Computed values

compound, symmetry, functional, result
PbHg₅S₂Te₄, P3m1, r2SCAN, theoretical density 7.314 g/cc; average nearest-neighbor distance ⟨dNN⟩ 2.751 Å; cell parameter a 4.490 Å; c-axis length 23.21 Å; average nearest-neighbor distance at the 4-coordinate Pb site 3.140 Å
NbAgNi₄, F4̄3m, PBEsol, theoretical density 9.824 g/cc; average nearest-neighbor distance ⟨dNN⟩ 2.487 Å; cell parameter a 6.653 Å; mean interatomic distance between nickel and its 6 nearest neighbouring atoms 2.352 Å
CdAu₂Zn, P4/mmm, r2SCAN, theoretical density 13.72 g/cc; average nearest-neighbor distance ⟨dNN⟩ 2.845 Å; cell parameter a 4.329 Å; c-axis length 3.691 Å; average nearest-neighbor distance at the 12-coordinate Cd site 2.917 Å
HgZn2S2Se, Imm2, r2SCAN, theoretical density 5.817 g/cc; average nearest-neighbor distance ⟨dNN⟩ 2.402 Å; cell parameter a 3.953 Å; lattice parameter b 3.987 Å; c-axis length 17.18 Å; average nearest-neighbor distance at the 4-coordinate Hg site 2.599 Å
thortveitite-type Ca₂As₂O₇, C2/m, r2SCAN, theoretical density 3.585 g/cc; average nearest-neighbor distance ⟨dNN⟩ 1.793 Å; cell parameter a 7.064 Å; lattice parameter b 9.321 Å; c-axis length 4.910 Å; conventional unit-cell parameter β 101.5 °
SrMgS₂, P4/mmm, HSE06, theoretical density 3.160 g/cc; average nearest-neighbor distance ⟨dNN⟩ 2.844 Å; cell parameter a 4.033 Å; c-axis length 5.688 Å; average nearest-neighbor distance at the 6-coordinate Sr site 2.849 Å
Mg₂CdZn₂Se₅, I4̄m2, r2SCAN, theoretical density 4.508 g/cc; average nearest-neighbor distance ⟨dNN⟩ 2.526 Å; cell parameter a 4.141 Å; c-axis length 29.50 Å; average nearest-neighbor distance at the 4-coordinate Se site 2.544 Å
SnPbCl₂I₂, P1̄, r2SCAN+rVV10, theoretical density 5.157 g/cc; average nearest-neighbor distance ⟨dNN⟩ 2.855 Å; cell parameter a 6.279 Å; lattice parameter b 8.899 Å; c-axis length 9.260 Å; mean interatomic distance between lead and its 7 nearest neighbouring atoms 3.189 Å